DFT results

| Compound | Symmetry | Case | Functional | Remark | Result |
|---|---|---|---|---|---|
| TiV6Mn2 | C2/m | - | rMS-RPBEl | - | DOS within ~0.2 eV of EF 0.970 states/eV per atom |
| Co7Ag | Fmm2 | +3% biaxial strain in the (001) plane, other dimensions held | GGA-PBEsol | - | DOS within ~0.2 eV of EF 1.030 states/eV per atom; spin polarization around the Fermi energy -69.70 %; largest on-site spin moment 1.689 Bohr magnetons; mean in-plane normal stress in the tension-positive convention 12.39 GPa |
| PdNi3Au3In3 | P3m1 | -1.6% biaxial strain in the (0001) plane | AM05 | - | DOS within ~0.2 eV of EF 0.528 states/eV per atom |
| GaCo3Sc2 | R-3m, #166 | - | BEEF-vdW | - | DOS within ~0.2 eV of EF 1.159 states/eV per atom |
| B2 InYb | - | - | HSE | doubtful | DOS within ~0.2 eV of EF 0.429 states/eV per atom |
| Cu2Pd6B | Fm-3m, #225 | +2% isotropic strain within the (001) plane | GGA-PBEsol | - | DOS within ~0.2 eV of EF 0.619 states/eV per atom; mean in-plane normal stress in the tension-positive convention 2.456 GPa |
| SnAu6Pd | I4/mmm, #139 | lattice fixed to that of PdAu6Ga | r²SCAN | - | DOS within ~0.2 eV of EF 0.230 states/eV per atom; modulus of rigidity (Hill average) 36.82 GPa; VRH Young's modulus 103.5 GPa; C11 214.5 GPa; C12 180.5 GPa; C13 163.3 GPa |
| Ni4Pd5 | Immm, #71 | uniaxially strained by +2% along [100] | EV93 | - | DOS within ~0.2 eV of EF 1.446 states/eV per atom; spin polarization around the Fermi energy -79.33 %; largest on-site spin moment 0.883 Bohr magnetons |
| NbZrSe4 | P2/m, #10 | - | GFN1-xTB (tight binding) | doubtful: it relaxed to a cell whose proportions differ from the given one's by over 8% | DOS within ~0.2 eV of EF 1.234 states/eV per atom |
| PdSc2Sb3 | P-4m2, #115 | -1.5% isotropic strain within the (001) plane | SCAN+rVV10 | - | DOS within ~0.2 eV of EF 0.567 states/eV per atom; strain energy 4.496 meV atom⁻¹; mean in-plane normal stress in the tension-positive convention -2.211 GPa |
| SrO4 | P2/m, #10 | lattice fixed to that of CaO4 | DFT-LDA | - | DOS within ~0.2 eV of EF 0.905 states/eV per atom |
| In3PSb2 | Cm, #8 | lattice fixed to that of In3AsSb2 | HSE | - | DOS within ~0.2 eV of EF 0.352 states/eV per atom |
| hexagonal TaSi2 | - | uniaxially strained by -1% along [11-20] | mTASK | - | DOS within ~0.2 eV of EF 0.308 states/eV per atom |
| W5Ta4Hf | P4/mmm, #123 | - | v2-sregTM | - | DOS within ~0.2 eV of EF 0.915 states/eV per atom |
| Sc3Rh2Pt | P4/mmm | -3% biaxial strain in the (001) plane | r²SCAN | doubtful: the k-mesh, or the interpolation on it, may be too coarse | DOS within ~0.2 eV of EF 0.369 states/eV per atom; strain energy 21.77 meV atom⁻¹; mean in-plane normal stress in the tension-positive convention -4.778 GPa |
| BiSc2Se | Pmmn, #59 | - | GGA-PBEsol | - | DOS within ~0.2 eV of EF 0.476 states/eV per atom; modulus of rigidity (Hill average) 40.78 GPa; VRH Young's modulus 103.6 GPa; Poisson's ratio νH in the Hill approximation 0.270; vL (polycrystal) 4.343 km s⁻¹; transverse acoustic velocity vT in polycrystalline form 2.437 km s⁻¹ |
| La2Pd4Al3Si | P-4m2 | - | DFT-LDA | doubtful | DOS within ~0.2 eV of EF 0.638 states/eV per atom |
| Re2Y2CSi2 | C2/m, #12 | - | r²SCAN | - | DOS within ~0.2 eV of EF 0.521 states/eV per atom |
| PbPt2Si2 | P6_3/mmc, #194 | - | HSE | - | DOS within ~0.2 eV of EF 0.272 states/eV per atom |
| L11 AgSbTe2 | - | - | DFT-LDA | - | DOS within ~0.2 eV of EF 0.275 states/eV per atom; mean carrier speed at the Fermi energy 7.202 10⁵ m/s |
| Sn6Pt2SrBa | Amm2, #38 | - | r²SCAN | doubtful | DOS within ~0.2 eV of EF 0.393 states/eV per atom |
| Nb3Ru4Al | R-3m | on the lattice of Nb3Ru4In | WC | doubtful: the average over energy may be far from the value at the Fermi level itself, and can even change the other way | DOS within ~0.2 eV of EF 1.014 states/eV per atom |
| W3Pb | Pm-3n | - | r²SCAN | - | DOS within ~0.2 eV of EF 0.553 states/eV per atom; modulus of rigidity (Hill average) 92.63 GPa; VRH Young's modulus 246.9 GPa; C11 433.4 GPa; C12 152.2 GPa; C44 69.64 GPa |
| In3Mg4Ge | P4/mmm, #123 | - | r²SCAN | doubtful | DOS within ~0.2 eV of EF 0.361 states/eV per atom |